Simulation summary

amorphous 1:3:6 indium-gallium-zinc oxide, Zn atom (bonded to 4 O; 2.56 Å from the defect) at interstitial H (charge -1; as a hydroxyl; nearest metals Zn at 2.4 Å, Zn at 2.5 Å, Zn at 2.6 Å, Ga at 2.6 Å and Zn at 3.0 Å) by HSE06 on r2SCAN geometries (remark: such values missed their lab check; a learned potential made the glass; metals trap two of the electrons, and in HSE06 such forms are almost never as stable as charge +1; includes a lasting rearrangement of the glass) => ⁶⁷Zn quadrupole coupling C_Q (eQV_zz/h) 22.8 MHz
amorphous InGaZnO4, O atom (bonded to 3 In and 1 Ga; 3.58 Å from the defect) at an O vacancy (charge 0; the missing O was bonded to 1 In and 3 Zn; nearest metals Zn at 1.6 Å, In at 1.7 Å, Zn at 1.8 Å, Zn at 2.8 Å and Zn at 3.3 Å) by r²SCAN (remark: such values missed their lab check; a learned potential made the glass; includes a lasting rearrangement of the glass) => ¹⁷O quadrupolar coupling constant C_Q -1.02 MHz, quadrupolar asymmetry parameter ηQ 0.56
P-substituted 4H-SiC (P63mc, 2.08% of Si atoms replaced, dopant density 1.0×10²¹ cm⁻³), ordered array of neutral impurities on quasi-cubic (k) sites, 4 nearest-neighbor C, pure host's r2SCAN lattice, local symmetry 3m, spin-orbit coupling neglected by HSE06 on r2SCAN geometries (remark: not checked against measurements; another form is close in energy, and other methods may prefer it) => n/ND 1
fully oxygen-covered TiN(111), with the O adatoms extending the N sublattice and a third of them carrying H, C atom (bonded to 3 F and C; one of 2 alike) of intact adsorbed hexafluoroacetylacetone (enol), surface concentration Γ = 1.08 nm⁻² by r2SCAN ΔSCF on r2SCAN+rVV10 geometries (remark: its lab check passed, but had no case like this; an idealized termination; a bond of the surface opens) => C 1s BE (vs. EF, one-point calibration to experiment) 291.94 eV
Ru(C₂H₅)* + H* → Ru* + C₂H₆* on Ru(101̄5) by harmonic transition-state theory on rev-vdW-DF2 (remark: this method missed its lab check on barriers) => log10 of the forward rate constant in site⁻¹ s⁻¹ at 200 °C and unit coverages 0.3, log10 of the forward rate constant in site⁻¹ s⁻¹ at 300 °C and unit coverages 2.7, log10 of the forward rate constant in site⁻¹ s⁻¹ at 400 °C and unit coverages 4.3, log10 of the reverse rate constant in s⁻¹ at 300 °C, per site at unit coverages 7.1
wurtzite AlN with Sc on 16.7% of the cation sites, with the dopants filling whole columns along c, stress-free, Al40Sc8N48 cell, single domain by r2SCAN+rVV10 => piezoelectric tensor element e33 2.00 C/m2, piezoelectric tensor element e31 -0.69 C/m2, piezoelectric tensor element e15 -0.29 C/m2, piezoelectric stress constant e31,f of a clamped thin film -1.51 C/m2
O vacancy decorated with 2 H atoms near the amorphous Al₂O₃/amorphous InGaZnO₄ interface, depth in a-Al₂O₃ = 1.4 Å, relative to interface 2 by HSE06 (remark: one site in one model) => spin-only total magnetic moment of the supercell, charge state 0 0.00 μB
fluorinated α-phase Al₂O₃(0001) with 15.3 F per square nanometre, ligand transfer F* + HI → I* + HF, which hands I to a top Al atom (originally bonded to 3 O and 3 F), 1.37 nm² supercell by transition-state theory on r2SCAN+rVV10 (remark: this method missed its lab check on barriers; a lower path may exist) => log10 of the rate per empty site in s⁻¹ for gas-phase reactant at 1 Torr crossing the barrier at 150 °C -40.0, log10 of the rate per empty site in s⁻¹ for gas-phase reactant at 1 Torr crossing the barrier at 250 °C -31.7, log10 of the rate per empty site in s⁻¹ for gas-phase reactant at 1 Torr crossing the barrier at 350 °C -26.1, log10 k (k in s⁻¹) at 150 °C, starting from the adsorbed state -32.1, log10 k (k in s⁻¹) at 250 °C, starting from the adsorbed state -23.6
B + Ni system (two neutral atoms in free space), lowest electronic state found, unrestricted calculation by scalar-relativistic r2SCAN => expectation value of the total spin-squared operator S² at r = 0.1 Å 3.75, expectation value of the total spin-squared operator S² at r = 0.125 Å 3.75, expectation value of the total spin-squared operator S² at r = 0.15 Å 3.75, expectation value of the total spin-squared operator S² at r = 0.2 Å 3.75, expectation value of the total spin-squared operator S² at r = 0.25 Å 3.75, expectation value of the total spin-squared operator S² at r = 0.3 Å 3.75
N vacancy in the near-interface region of a SiO₂/Si₃N₄ heterostructure, 0.3 Å from interface 2 in a-Si₃N₄, coordinated by 3 Si by r²SCAN (remark: one site in one model; the same calculation in HSE06 missed its lab check) => effective correlation energy U_eff at charge state 0 -1.16 eV
amorphous In-Ga-Zn oxide (In:Ga:Zn = 4:2:3), Ga atom (bonded to 4 O; 3.99 Å from the defect) at interstitial H (charge +1; as a hydroxyl; nearest metals Zn at 2.4 Å, In at 2.5 Å, Zn at 2.6 Å, In at 2.7 Å and Ga at 3.0 Å) by r²SCAN (remark: not checked against measurements; a learned potential made the glass; without the cell's charged background, about 0.2 eV higher per unit of positive charge; with the core hole its sign may differ) => initial-state gallium 1s core-electron binding energy minus its mean value in the film without defects -0.16 eV, initial-state ΔBE(Ga 1s) vs. the same atom without the defect 0.09 eV
short-circuited SrRuO₃/PbTiO₃/SrRuO₃ (001) capacitor with a tetragonal P4mm film and SrO-terminated electrodes, 17 cation planes thick, ending in TiO2, cubic perovskite SrRuO3 strained to fit the film, abrupt single-domain model, with Sn in place of all the outermost cations at its top interface, polarized toward the top interface by PBEsol with a finer k-mesh on r2SCAN+rVV10 geometries (remark: the same calculation in HSE06 missed its lab check; sensitive to spin; a band edge is near the Fermi level in r2SCAN+rVV10, so carriers may spill into the film) => electron Schottky barrier height with polarization pointing away from the interface 1.00 eV, electron injection barrier at the electrode to which the polarization points -0.11 eV, depth of the valence-band maximum below the electrode Fermi level (P away from the interface) 0.55 eV, hole barrier height for polarization directed toward the interface 1.66 eV
monoclinic ZrO₂, rhodium-for-zirconium substitution, N↑ − N↓ equivalent to 2 μB at q = +1 and 1 μB at q = 0 by DD-r2SCAN + one-dimensional multiphonon theory with HSE06 coupling (remark: the host also self-traps holes; such values missed their lab check badly, and real capture can be far faster) => hole trapping cross-section at 300 K, direct multiphonon mechanism, trap charge 0 before capture 1.6e-16 cm²
Cl + Cd system (two neutral atoms in free space), lowest potential curve found, separated-atom asymptote set to zero by scalar-relativistic CCSD(T) (remark: not checked against measurements) => pair potential V(r) at r = 0.3 Å 5771.3 eV, pair potential V(r) at r = 0.35 Å 3970.5 eV, pair potential V(r) at r = 0.4 Å 2774.9 eV, pair potential V(r) at r = 0.5 Å 1483.2 eV, pair potential V(r) at r = 0.6 Å 869.7 eV, pair potential V(r) at r = 0.7 Å 522.9 eV
bare C54-phase TiSi₂(001), Ge atom (bonded to 4 H, and to 2 Si and 2 Ti of the surface) of intact adsorbed GeH4, surface concentration Γ = 0.64 nm⁻² by r2SCAN ΔSCF on r2SCAN+rVV10 geometries (remark: its lab check passed, but had no case like this; the thin slab distorts; the surface is metastable, as it has a lower form; partly dissociated, with a bond stretched by over 18%; a 3p hole stands in for the 3d one; at best metastable, as a reacted form is lower) => Ge 3d5/2 BE (vs. EF, one-point calibration to experiment) 29.89 eV
bare InP (110) substrate, C atom (in C3H9Si; bonded to 3 H and Si; one of 3 alike) of the adsorbed product of the step SiMe3(NMe2) → SiMe3* + NMe2*, surface concentration Γ = 0.68 nm⁻² by HSE06 ΔSCF on r2SCAN+rVV10 geometries (remark: not checked against measurements; the product may have lower forms) => ΔBE(C 1s) vs. C bonded to 3 H and 1 Si in Me3SiNMe2(g) -0.88 eV
an isolated pair of neutral H and Cd atoms, lowest electronic state found, classical scattering by the repulsive part of the potential, by centre-of-mass energy by scalar-relativistic LDA (remark: not checked against measurements) => momentum-transport cross section for collisions at 100 eV 1.07 Å², momentum-transport cross section for collisions at 300 eV 0.522 Å², momentum-transport cross section for collisions at 1000 eV 0.192 Å², momentum-transport cross section for collisions at 3000 eV 0.0614 Å²
amorphous 1:3:2 indium-gallium-zinc oxide, Ga atom (with a share of the trapped electrons; neighbours O at 1.87, 1.88 and 1.90 Å; nearest metal Ga at 2.57 Å; 1.66 Å from the defect) at an O vacancy (charge 0; the missing O was bonded to 3 Ga; nearest metals Ga at 1.4 Å, Ga at 1.7 Å, Ga at 1.9 Å, Zn at 3.5 Å and Zn at 3.5 Å) by HSE06 on r2SCAN geometries (remark: such values missed their lab check; a learned potential made the glass) => C_Q(⁷¹Ga) -13.9 MHz, quadrupolar asymmetry parameter ηQ 0.69
dissociative attachment of a free electron to an isolated FeCl molecule to form Fe⁻ and Cl by CCSD(T)//ωB97X-D3(BJ) (remark: not checked against measurements; a ground state's spin is unsure) => thermochemical reaction threshold ΔE(0 K) 3.52 eV
outward migration of carbon at Ir(111), C coverage 1.7 nm⁻², lowest-energy subsurface site (depth ≤ 2.15 Å) → lowest-energy adsorption site by BEEF-vdW on rescaled rev-vdW-DF2 geometries => zero-point-exclusive overall barrier height 0.34 eV
3C-SiC (space group F4̄3m), boron at an interstitial site by r2SCAN with HSE06 band edges (remark: a lower state may be missing; an unsure finite-size correction) => zero-phonon transition energy for hole capture by the q = +2 defect 1.39 eV, E_rel (h⁺ capture at q = +2) 0.74 eV, average phonon energy for hole capture in charge state +2 68 meV, lower bound on the Huang–Rhys factor S for hole capture in charge state +2 10.9, classical NMP hole-capture barrier (initial charge state +2) 0.14 eV, luminescence band width at 300 K for capture of a hole by the defect with charge +2 0.57 eV
B + K system (two neutral atoms in free space), b = 0 trajectory on the lowest electronic state found, as a function of relative translational energy by scalar-relativistic r2SCAN (remark: not checked against measurements) => r_min at 1 eV 1.801 Å, r_min at 3 eV 1.579 Å, r_min at 10 eV 1.249 Å, r_min at 30 eV 0.988 Å, r_min at 100 eV 0.731 Å, r_min at 300 eV 0.4898 Å
SrTiO3 (space group Pm-3m), cubic perovskite structure, in tension along [110], other stresses relaxed by r²SCAN (remark: in r2SCAN the structure is unstable, or nearly so, even before it's strained; run without spin, though a magnetic state lies lower at the highest stress) => σ_true at 45% tensile strain 56.6 GPa, σ_true at 47.5% tensile strain 56.1 GPa, σ_true at 50% tensile strain 55.1 GPa
InF₃···SiH₃N(CH₃)₂ reactant complex on the gas-phase ligand-exchange pathway to In(N(CH₃)₂)F₂ + SiH₃F, spin singlet by PW6B95-D3(BJ)//ωB97X-D3(BJ) (remark: not checked against measurements) => relative enthalpy at 298 K (vs. separated reactants) -131.2 kJ/mol